Computed values

Within AM05, orthorhombic Ge1 O8 Si2 Zr1 (No. 35) is found to have a direction-averaged hole mass mh (harmonic mean) of 1.736 mₑ.

Within DFT-PBEsol, trigonal Cd5 Mg1 Se3 Te3 (No. 156) (-0.5% strain applied along the [0001] axis) is found to have a direction-averaged hole mass mh (harmonic mean) of 0.180 mₑ, a total energy per atom referenced to zero strain of 0.165 meV/atom and a uniaxial stress σ (positive in tension) of -0.260 GPa.